{"compound": "scandium palladium silicide ScPd7Si2", "space_group": "I4/mmm", "method": "r2SCAN", "remark": "metallic, and in good metals electrons carry most of the heat", "ratio of bulk to shear moduli (K/G)": 2.96, "speed of sound (longitudinal) [km/s]": 5.20, "shear-wave speed cs [km/s]": 2.51, "average sound velocity [km/s]": 2.82, "θD [K]": 338, "minimum lattice contribution to the thermal conductivity [W/(m K)]": 0.92}
{"compound": "intermetallic Y2ZnInAl", "space_group": "P2_1/m", "method": "r2SCAN", "remark": "metallic, and in good metals electrons carry most of the heat", "ratio of bulk to shear moduli (K/G)": 1.89, "speed of sound (longitudinal) [km/s]": 4.56, "shear-wave speed cs [km/s]": 2.54, "average sound velocity [km/s]": 2.83, "θD [K]": 294, "minimum lattice contribution to the thermal conductivity [W/(m K)]": 0.65}
{"compound": "C10H14Cl2CoN2O2", "space_group": "P-1", "method": "r2SCAN+rVV10", "ratio of bulk to shear moduli (K/G)": 2.12, "speed of sound (longitudinal) [km/s]": 4.28, "shear-wave speed cs [km/s]": 2.30, "average sound velocity [km/s]": 2.57, "θD [K]": 360, "minimum lattice contribution to the thermal conductivity [W/(m K)]": 1.1}
{"compound": "intermetallic RhPtGa", "space_group": "Pnma", "method": "r2SCAN", "remark": "metallic, and in good metals electrons carry most of the heat", "ratio of bulk to shear moduli (K/G)": 2.98, "speed of sound (longitudinal) [km/s]": 4.73, "shear-wave speed cs [km/s]": 2.28, "average sound velocity [km/s]": 2.56, "θD [K]": 314, "minimum lattice contribution to the thermal conductivity [W/(m K)]": 0.88}
{"compound": "niobium tin boride Nb4SnB3", "space_group": "P6_3/mmc", "method": "r2SCAN", "remark": "metallic, and in good metals electrons carry most of the heat", "ratio of bulk to shear moduli (K/G)": 1.59, "speed of sound (longitudinal) [km/s]": 6.85, "shear-wave speed cs [km/s]": 4.01, "average sound velocity [km/s]": 4.44, "θD [K]": 545, "minimum lattice contribution to the thermal conductivity [W/(m K)]": 1.4}
{"compound": "calcium manganese oxide Ca2MnO3", "space_group": "I4/mmm", "method": "r2SCAN+U", "ratio of bulk to shear moduli (K/G)": 1.58, "speed of sound (longitudinal) [km/s]": 7.65, "shear-wave speed cs [km/s]": 4.48, "average sound velocity [km/s]": 4.97, "θD [K]": 632, "minimum lattice contribution to the thermal conductivity [W/(m K)]": 1.7}
{"compound": "dysprosium iron germanide DyFeGe2", "space_group": "P2_1/m", "method": "r2SCAN", "remark": "metallic, and in good metals electrons carry most of the heat", "ratio of bulk to shear moduli (K/G)": 2.25, "speed of sound (longitudinal) [km/s]": 4.27, "shear-wave speed cs [km/s]": 2.25, "average sound velocity [km/s]": 2.52, "θD [K]": 286, "minimum lattice contribution to the thermal conductivity [W/(m K)]": 0.71}
{"compound": "intermetallic HfNiZn2", "space_group": "Cmcm", "method": "r2SCAN", "remark": "metallic, and in good metals electrons carry most of the heat", "ratio of bulk to shear moduli (K/G)": 2.88, "speed of sound (longitudinal) [km/s]": 4.45, "shear-wave speed cs [km/s]": 2.17, "average sound velocity [km/s]": 2.44, "θD [K]": 296, "minimum lattice contribution to the thermal conductivity [W/(m K)]": 0.81}
{"compound": "sodium magnesium arsenide NaMgAs", "space_group": "P4/nmm", "method": "r2SCAN", "ratio of bulk to shear moduli (K/G)": 1.61, "speed of sound (longitudinal) [km/s]": 4.76, "shear-wave speed cs [km/s]": 2.77, "average sound velocity [km/s]": 3.08, "θD [K]": 323, "minimum lattice contribution to the thermal conductivity [W/(m K)]": 0.71}
{"compound": "intermetallic Ni3Ga", "space_group": "P6_3/mmc", "method": "r2SCAN", "remark": "metallic, and in good metals electrons carry most of the heat", "ratio of bulk to shear moduli (K/G)": 2.42, "speed of sound (longitudinal) [km/s]": 5.82, "shear-wave speed cs [km/s]": 3.01, "average sound velocity [km/s]": 3.36, "θD [K]": 449, "minimum lattice contribution to the thermal conductivity [W/(m K)]": 1.3}
{"compound": "intermetallic PdAg2Au9", "space_group": "P4/mmm", "method": "r2SCAN", "remark": "metallic, and in good metals electrons carry most of the heat", "ratio of bulk to shear moduli (K/G)": 5.68, "speed of sound (longitudinal) [km/s]": 3.28, "shear-wave speed cs [km/s]": 1.24, "average sound velocity [km/s]": 1.40, "θD [K]": 162, "minimum lattice contribution to the thermal conductivity [W/(m K)]": 0.48}
{"compound": "ytterbium osmium boride YbOsB2", "space_group": "Pnma", "method": "r2SCAN", "remark": "metallic, and in good metals electrons carry most of the heat", "ratio of bulk to shear moduli (K/G)": 1.52, "speed of sound (longitudinal) [km/s]": 5.48, "shear-wave speed cs [km/s]": 3.24, "average sound velocity [km/s]": 3.59, "θD [K]": 467, "minimum lattice contribution to the thermal conductivity [W/(m K)]": 1.3}